{"formula": "AcAg2BSe2S2", "sg": "C2", "xc": "rSCAN", "remark": "doubtful: it includes the strain energy of another functional's geometry", "E_f [eV/atom]": -0.9}
{"formula": "titanium tantalum zirconium nitride (TiTa3Zr2N6)", "sg": "No. 155", "xc": "PBEsol", "bulk resistivity at room temperature [uOhm cm]": 25}
{"formula": "intermetallic ScPdCdZn", "sg": "No. 216", "xc": "WC", "average volume per atom [A^3/atom]": 17}
{"formula": "silver(II) sulfate (AgSO4)", "sg": "No. 2", "case": "under biaxial strain of +1.5% in the (010) plane", "xc": "r2SCAN", "electronic density of states near the Fermi level (within about 0.4 eV) [states/eV per atom]": 0.314, "strain energy Es [meV/atom]": 0.693, "direction-averaged in-plane stress σip (positive for tension) [GPa]": 0.529}
{"formula": "potassium sodium lithium antimonide (KNaLiSb)", "sg": "No. 160", "xc": "PBEsol", "average volume per atom [A^3/atom]": 32}
{"formula": "Sn6SiC", "sg": "No. 156", "xc": "HSE06", "average volume per atom [A^3/atom]": 28}
{"formula": "Sr3Ti2ZrO9", "sg": "P-3m1", "case": "+2.4% biaxial strain in the (0001) plane", "xc": "r2SCAN", "average volume per atom [A^3/atom]": 13}
{"formula": "intermetallic Ta3W2V", "sg": "No. 123", "xc": "LDA", "average volume per atom [A^3/atom]": 16}
{"formula": "yttrium copper germanide (YCu2Ge2)", "sg": "No. 139", "xc": "LAK", "electronic density of states near the Fermi level (within about 0.2 eV) [states/eV per atom]": 0.211}
{"formula": "KLi2BP2", "sg": "I4/mmm", "xc": "PBEsol", "second-order elastic constant C13 [GPa]": 22.02, "second-order elastic constant C33 [GPa]": 65.67, "second-order elastic constant C44 [GPa]": 3.20, "ν_VRH": 0.361}
{"formula": "platinum niobium selenide (PtNbSe4)", "sg": "No. 10", "case": "in the unit cell of ZrNbSe4", "xc": "HSE06+D3(BJ)", "wavenumber of the lowest-lying optical phonon at the Brillouin zone centre (negative if imaginary) [cm^-1]": -136.3}
{"formula": "rubidium mercury phosphide (Rb4HgP2)", "sg": "No. 166", "xc": "PBEsol", "E_f [eV/atom]": -0.4}
{"formula": "intermetallic Ca2AgGa", "sg": "No. 225", "xc": "SevenNet-0 (machine-learned potential)", "remark": "without LO-TO splitting", "maximum zone-center phonon frequency (no LO-TO splitting) [cm^-1]": 164}
{"formula": "Zr2VCr", "sg": "R-3m", "xc": "HSE06", "remark": "doubtful", "E_f [eV/atom]": 0.0}
{"formula": "ordered Sr0.5Ba0.5F2", "sg": "No. 166", "xc": "PBEsol+D3", "E_f [eV/atom]": -4.2}
{"formula": "vanadium tantalum tungsten carbide (V3Ta2WC6)", "sg": "No. 99", "xc": "SevenNet-0 (machine-learned potential)", "second-order elastic constant C44 [GPa]": 35.57, "ν_VRH": 0.416, "aggregate compressional wave velocity VP [km s⁻¹]": 6.240, "S-wave velocity of the polycrystalline material [km s⁻¹]": 2.372, "ΘD (elastic) [K]": 371.1}
{"formula": "intermetallic SrMgAu2In2", "sg": "No. 164", "xc": "r2SCAN+SOC", "electronic density of states near the Fermi level (within about 0.2 eV) [states/eV per atom]": 0.362}
{"formula": "intermetallic LaZrNi4Ga2", "sg": "No. 187", "xc": "HSE06", "E_f [eV/atom]": -0.5}
{"formula": "MoNbAl6", "sg": "C2/m", "xc": "PBEsol", "electronic density of states near the Fermi level (within about 0.2 eV) [states/eV per atom]": 0.300, "spin polarization P close to the Fermi level [%]": 18.73, "largest atomic spin magnetic moment [μB]": 0.354}
{"formula": "zinc molybdenum nitride (ZnMoN2)", "sg": "No. 194", "case": "under biaxial strain of +0.5% in the (0001) plane", "xc": "r2SCAN", "lattice strain perpendicular to the (0001) planes [%]": -0.250}
{"formula": "intermetallic MgHfIrZn", "sg": "No. 216", "case": "in the unit cell of MgTiIrZn", "xc": "r2SCAN", "wavenumber of the lowest-lying optical phonon at the Brillouin zone centre (negative if imaginary) [cm^-1]": 131.5, "electron-phonon coupling constant λ": 0.477, "mean free path le of conduction electrons at 300 K [nm]": 4.601}
{"formula": "tungsten gold selenide (WAuSe4)", "sg": "No. 10", "xc": "LDA", "remark": "doubtful: it includes the strain energy of another functional's geometry", "E_f [eV/atom]": -0.1}
{"formula": "Ga3AlPAs3", "sg": "No. 25", "xc": "DD-r2SCANH", "calculated band gap Eg [eV]": 2.0}
{"formula": "intermetallic Nb8Au", "sg": "No. 139", "xc": "r2SCAN", "average volume per atom [A^3/atom]": 18}